Computed values

| Compound | Space group | Method | Largest atomic moment [μB] | Magnetisation [T] | Lead of parallel spins over the best other order [meV per magnetic atom] |
|---|---|---|---|---|---|
| Ti$_{2}$NiO$_{5}$ | Cmcm, No. 63 | r2SCAN | 1.62 | 0.00 | -4 |